DFT results

## amorphous InGaZnO_x (In/Ga/Zn molar ratio 2/1/2), O atom (bonded to 1 In and 2 Ga; 3.81 Å from the defect) at an O vacancy (charge +2; the missing O was bonded to 2 In and 1 Ga; nearest metals Ga at 2.0 Å, In at 2.4 Å, In at 2.4 Å, Zn at 3.1 Å and Ga at 3.3 Å)
LAK on r2SCAN geometries results
remark: such values missed their lab check; a learned potential made the glass
quadrupole coupling C_Q of ¹⁷O: 5.30 MHz

## a-InGaO (In:Ga = 1:5), O atom (bonded to 1 In and 2 Ga; 2.55 Å from the defect) at an O vacancy (charge +2; the missing O was bonded to 3 Ga; nearest metals Ga at 1.9 Å, Ga at 2.2 Å, Ga at 2.8 Å, Ga at 3.0 Å and Ga at 3.3 Å)
r2SCAN results
remark: such values missed their lab check; a learned potential made the glass; includes a lasting rearrangement of the glass
quadrupole coupling C_Q of ¹⁷O: 3.57 MHz
field-gradient asymmetry η: 0.30